Computed values

## Rb$_{3}$BiO$_{3}$ (P2$_{1}$3)
r²SCAN results
density ρ: 5.03 g/cc
energy above the convex hull of competing phases: -98 meV/atom
crystal binding energy relative to isolated atoms: 3.34 eV atom⁻¹

## Ir$_{2}$MnSi (I4/mmm)
r²SCAN results
density ρ: 14.52 g/cc
energy above the convex hull of competing phases: 79 meV/atom
crystal binding energy relative to isolated atoms: 6.08 eV atom⁻¹
Fermi-level density of states: 0.28 per eV per atom

## Ta$_{3}$V$_{2}$BeSi$_{3}$ (Pnma)
r²SCAN results
density ρ: 9.64 g/cc
energy above the convex hull of competing phases: 116 meV/atom
crystal binding energy relative to isolated atoms: 6.18 eV atom⁻¹
Fermi-level density of states: 0.48 per eV per atom

## MgPt$_{2}$Zn (I4/mmm)
r²SCAN results
density ρ: 13.52 g/cc
energy above the convex hull of competing phases: -2 meV/atom
crystal binding energy relative to isolated atoms: 4.42 eV atom⁻¹
Fermi-level density of states: 0.22 per eV per atom

## Pt$_{5}$Ag$_{3}$ (R-3m)
BEEF-vdW results
density ρ: 16.18 g/cc
Fermi-level density of states: 0.90 per eV per atom

## W$_{8}$O$_{23}$(O$_{2}$) (P1)
r²SCAN results
density ρ: 7.22 g/cc
energy above the convex hull of competing phases: 52 meV/atom
crystal binding energy relative to isolated atoms: 6.28 eV atom⁻¹

## HfTi$_{2}$Au$_{6}$ (Immm)
r²SCAN results
density ρ: 15.42 g/cc
energy above the convex hull of competing phases: -6 meV/atom
crystal binding energy relative to isolated atoms: 4.56 eV atom⁻¹
Fermi-level density of states: 0.25 per eV per atom

## SrCaTiO$_{4}$ (P4/nmm)
r²SCAN results
density ρ: 4.38 g/cc
crystal binding energy relative to isolated atoms: 6.18 eV atom⁻¹

## Ta$_{3}$Ru$_{2}$Hg$_{2}$ (I4/mmm)
r²SCAN results
density ρ: 15.54 g/cc
crystal binding energy relative to isolated atoms: 5.40 eV atom⁻¹
Fermi-level density of states: 0.425 per eV per atom

## SbO$_{2}$F (C2/c)
r2SCAN+rVV10 results
density ρ: 5.85 g/cc
energy above the convex hull of competing phases: 43 meV/atom
crystal binding energy relative to isolated atoms: 4.09 eV atom⁻¹

## HgUO$_{4}$ (P2$_{1}$/c)
r²SCAN results
density ρ: 9.28 g/cc
crystal binding energy relative to isolated atoms: 5.18 eV atom⁻¹

## BaYAuTe$_{3}$ (Cmcm)
r2SCAN+rVV10 results
density ρ: 7.06 g/cc
energy above the convex hull of competing phases: -9 meV/atom
crystal binding energy relative to isolated atoms: 4.44 eV atom⁻¹

## KCa4Fe2TiSbO11 (P21)
r²SCAN results
density ρ: 3.91 g/cc
energy above the convex hull of competing phases: 29 meV/atom
crystal binding energy relative to isolated atoms: 5.43 eV atom⁻¹

## W2O3(BO3)2 (R-3c)
r²SCAN results
density ρ: 5.67 g/cc
energy above the convex hull of competing phases: 79 meV/atom
crystal binding energy relative to isolated atoms: 6.47 eV atom⁻¹

## NiHf$_{11}$O$_{24}$ (P-1)
r²SCAN results
density ρ: 9.76 g/cc
energy above the convex hull of competing phases: 49 meV/atom
crystal binding energy relative to isolated atoms: 7.48 eV atom⁻¹

## ScNi$_{3}$ (P4$_{1}$2$_{1}$2)
r²SCAN results
density ρ: 7.18 g/cc
energy above the convex hull of competing phases: 20 meV/atom
crystal binding energy relative to isolated atoms: 4.88 eV atom⁻¹
Fermi-level density of states: 0.80 per eV per atom

## TiMnSi$_{4}$ (F222)
r²SCAN results
density ρ: 4.64 g/cc
energy above the convex hull of competing phases: 101 meV/atom
crystal binding energy relative to isolated atoms: 4.72 eV atom⁻¹
Fermi-level density of states: 0.21 per eV per atom

## PdHf$_{7}$O$_{16}$ (Cc)
r²SCAN results
density ρ: 9.97 g/cc
energy above the convex hull of competing phases: 62 meV/atom
crystal binding energy relative to isolated atoms: 7.24 eV atom⁻¹

## Be2CO4 (R-3)
r²SCAN results
density ρ: 3.00 g/cc
energy above the convex hull of competing phases: 147 meV/atom
crystal binding energy relative to isolated atoms: 5.95 eV atom⁻¹

## NaSiBO$_{4}$ (I-4)
r2SCAN+rVV10 results
density ρ: 2.82 g/cc
energy above the convex hull of competing phases: 12 meV/atom
crystal binding energy relative to isolated atoms: 6.13 eV atom⁻¹

## Li$_{17}$Zn$_{15}$N$_{16}$ (Cmm2)
r²SCAN results
density ρ: 4.77 g/cc
energy above the convex hull of competing phases: 23 meV/atom
crystal binding energy relative to isolated atoms: 2.99 eV atom⁻¹
Fermi-level density of states: 0.15 per eV per atom

## Y$_{6}$N$_{5}$ (C2/m)
r²SCAN results
density ρ: 5.61 g/cc
energy above the convex hull of competing phases: 10 meV/atom
crystal binding energy relative to isolated atoms: 6.20 eV atom⁻¹
Fermi-level density of states: 0.19 per eV per atom

## Mn$_{2}$FeOs$_{2}$Ir (P4/mmm)
r²SCAN results
density ρ: 15.40 g/cc
energy above the convex hull of competing phases: 71 meV/atom
crystal binding energy relative to isolated atoms: 5.88 eV atom⁻¹
Fermi-level density of states: 0.57 per eV per atom

## Ca$_{12}$Be$_{17}$O$_{29}$ (F-43m)
r²SCAN results
density ρ: 2.68 g/cc
energy above the convex hull of competing phases: 18 meV/atom
crystal binding energy relative to isolated atoms: 6.01 eV atom⁻¹